Calculated properties

triclinic Pb(SCN)Cl (space group P-1), gap: HSE06, wavelength: 589, thickness: 500 by PBE with spin-orbit coupling, by independent particles and with the shift to HSE06's gap -> high-frequency dielectric constant in the independent-particle approximation with spin-orbit coupling 5.20